DFT results

According to r2SCAN+D3(BJ), arsenic on the sulfur site in trigonal Sn₃S₂Se₄ [No. 164] (1 in 8) has a calculated widest band gap in the vicinity of the Fermi level of 0.212 eV and a calculated E_LUMO − E_HOMO of 0.000 eV.